Eu$_{2}$SO$_{4}$F$_{2}$ [No. 5] | DFT (r2SCAN) | atomic volume 14.8 Å3/atom